HSE06 run on Na8Tl7Ni8FeF48 (P312, no. 149) finished: crystal density = 4.98 g/cm3, decomposition energy (negative if stable) = 15 meV atom⁻¹
r2SCAN run on YZrZn17 (R3m, no. 160) finished: formation energy from the elements = -0.2 eV/atom